Simulation summary

1. Tl2InBr3 [Cmmm, #65]: WC reciprocal of the direction-averaged inverse hole effective mass 0.308 m_e
2. ZnSiN2 [P3m1]: r2SCAN reciprocal of the direction-averaged inverse hole effective mass 0.696 m_e
3. MgGe2ZnO4 [P3m1, #156]: PBE reciprocal of the direction-averaged inverse hole effective mass 3.436 m_e
4. K3NaTe2O6 [P-3, #147], biaxial ε∥ = -2.4%, (0001) plane: PBE+D3(BJ) reciprocal of the direction-averaged inverse hole effective mass 2.011 m_e
5. In2GaAlO6 [P-6m2, #187]: PBEsol (remark: doubtful) reciprocal of the direction-averaged inverse hole effective mass 1.808 m_e
6. Ge3Si3N8 [P31c, #159], biaxial ε∥ = +3%, (0001) plane: PBEsol (remark: doubtful) reciprocal of the direction-averaged inverse hole effective mass 1.266 m_e
7. In4GaAl2P7 [R3m, #160]: SCAN (remark: doubtful: the cell isn't fully relaxed) reciprocal of the direction-averaged inverse hole effective mass 0.258 m_e
8. H12CuSnN2O6 [P-1, #2], biaxial ε∥ = -3%, (100) plane: r²SCAN+D3(BJ) reciprocal of the direction-averaged inverse hole effective mass 2.329 m_e, largest on-site spin moment 0.649 μB, strain energy 5.725 meV per atom, half-trace of the in-plane stress tensor (compression negative) -3.763 GPa